DFT results

We ran r²SCAN+U on SrLaCoO4 (space group I4mm) (at 300 K) and found that its single-grain lattice thermal conductivity κ_l (a axis, 100 nm grain) is 5.2 W/mK, its intragranular κ_lat along the b axis (grain size 100 nm) is 5.2 W/mK and its single-grain lattice thermal conductivity κ_l (c axis, 100 nm grain) is 4.0 W/mK.